DFT results

Compound	Space group	Functional	Result
Ba₄AgAuO	Cmcm	r2SCAN	electrons per atom (filled shells, O 2p) 5.3; band centre from the Fermi level (filled shells, O 2p) -3.79 eV
PbO2	I41/amd	r2SCAN	electrons per atom (filled shells, Pb 6s) 0.9; band centre from the valence band top (filled shells, Pb 6s) -6.54 eV; electrons per atom (filled shells, Pb 6p) 0.8; band centre from the valence band top (filled shells, Pb 6p) -2.73 eV; electrons per atom (filled shells, O 2p) 4.9; band centre from the valence band top (filled shells, O 2p) -1.50 eV
C15H13N3O5SZn	P-1	r2SCAN+rVV10	electrons per atom (filled shells, N 2p) 3.7; band centre from the valence band top (filled shells, N 2p) -4.34 eV; electrons per atom (filled shells, H 1s) 0.6; band centre from the valence band top (filled shells, H 1s) -5.83 eV; electrons per atom (filled shells, Zn 3d) 9.9; band centre from the valence band top (filled shells, Zn 3d) -4.35 eV
Zr₃Cr₂Mn₇	R3̄m	r2SCAN	electrons per atom (filled shells, Zr 4d) 3.2; band centre from the Fermi level (filled shells, Zr 4d) -1.82 eV; electrons per atom (filled shells, Cr 3d) 5.0; band centre from the Fermi level (filled shells, Cr 3d) -2.49 eV; electrons per atom (filled shells, Mn 3d) 5.7; band centre from the Fermi level (filled shells, Mn 3d) -2.77 eV
C16H13N3O4	P-1	r2SCAN+rVV10	electrons per atom (filled shells, N 2p) 3.1; band centre from the valence band top (filled shells, N 2p) -5.54 eV
ZrIrPdIn	F4̄3m	r2SCAN	electrons per atom (filled shells, Zr 4d) 2.9; band centre from the Fermi level (filled shells, Zr 4d) -3.12 eV; electrons per atom (filled shells, Ir 5d) 8.1; band centre from the Fermi level (filled shells, Ir 5d) -2.87 eV; electrons per atom (filled shells, Pd 4d) 9.3; band centre from the Fermi level (filled shells, Pd 4d) -3.67 eV
C15 PuCo₂	Fd3̄m	r2SCAN	electrons per atom (filled shells, Pu 6d) 2.8; band centre from the Fermi level (filled shells, Pu 6d) -3.03 eV; electrons per atom (filled shells, Pu 5f) 5.4; band centre from the Fermi level (filled shells, Pu 5f) -1.16 eV; electrons per atom (filled shells, Co 3d) 7.7; band centre from the Fermi level (filled shells, Co 3d) -2.48 eV
Sc₃Cu₃GeSi₂	P6̄2m	r2SCAN	electrons per atom (filled shells, Sc 3d) 2.0; band centre from the Fermi level (filled shells, Sc 3d) -2.30 eV; electrons per atom (filled shells, Cu 3d) 9.7; band centre from the Fermi level (filled shells, Cu 3d) -3.52 eV; electrons per atom (filled shells, Ge 4s) 1.5; band centre from the Fermi level (filled shells, Ge 4s) -9.21 eV
Ti₃As₂	Pnma	r2SCAN	electrons per atom (filled shells, Ti 3d) 3.0; band centre from the Fermi level (filled shells, Ti 3d) -1.93 eV; electrons per atom (filled shells, As 4s) 1.5; band centre from the Fermi level (filled shells, As 4s) -11.89 eV; electrons per atom (filled shells, As 4p) 3.9; band centre from the Fermi level (filled shells, As 4p) -3.99 eV
Ni₅Cu₂Zn₄	P1̄	r2SCAN	electrons per atom (filled shells, Ni 3d) 9.0; band centre from the Fermi level (filled shells, Ni 3d) -1.64 eV; electrons per atom (filled shells, Cu 3d) 9.8; band centre from the Fermi level (filled shells, Cu 3d) -3.23 eV; electrons per atom (filled shells, Zn 3d) 10; band centre from the Fermi level (filled shells, Zn 3d) -7.59 eV
Ta₂IrPd₆	C2/m	r2SCAN	electrons per atom (filled shells, Ta 5d) 3.7; band centre from the Fermi level (filled shells, Ta 5d) -3.37 eV; electrons per atom (filled shells, Ir 5d) 8.0; band centre from the Fermi level (filled shells, Ir 5d) -3.32 eV; electrons per atom (filled shells, Pd 4d) 9.2; band centre from the Fermi level (filled shells, Pd 4d) -3.35 eV
KTlMgBr₆	P3̄1c	r2SCAN+rVV10	electrons per atom (filled shells, K 3p) 6.0; band centre from the valence band top (filled shells, K 3p) -11.68 eV; electrons per atom (filled shells, Tl 6s) 1.1; band centre from the valence band top (filled shells, Tl 6s) -5.36 eV; electrons per atom (filled shells, Tl 6p) 1.4; electrons per atom (filled shells, Br 4p) 5.5
K4OF2	Pbam	r2SCAN	electrons per atom (filled shells, K 3p) 6.0; band centre from the valence band top (filled shells, K 3p) -13.49 eV; electrons per atom (filled shells, O 2p) 5.4; band centre from the valence band top (filled shells, O 2p) -0.17 eV; electrons per atom (filled shells, F 2p) 5.8; band centre from the valence band top (filled shells, F 2p) -4.21 eV
HfMo3	Immm	r2SCAN	electrons per atom (filled shells, Hf 5d) 3.0; band centre from the Fermi level (filled shells, Hf 5d) -2.17 eV; electrons per atom (filled shells, Mo 4d) 5.2; band centre from the Fermi level (filled shells, Mo 4d) -2.23 eV
Pd₂Zn₅	C2/c	r2SCAN	electrons per atom (filled shells, Pd 4d) 9.6; band centre from the Fermi level (filled shells, Pd 4d) -3.43 eV; electrons per atom (filled shells, Zn 3d) 10; band centre from the Fermi level (filled shells, Zn 3d) -7.68 eV
Gd₂RuOsP₂O₂	P4̄m2	r2SCAN	electrons per atom (filled shells, Os 5d) 7.2; band centre from the Fermi level (filled shells, Os 5d) -3.03 eV; electrons per atom (filled shells, P 3p) 3.4; band centre from the Fermi level (filled shells, P 3p) -4.45 eV; electrons per atom (filled shells, O 2p) 4.8; band centre from the Fermi level (filled shells, O 2p) -4.20 eV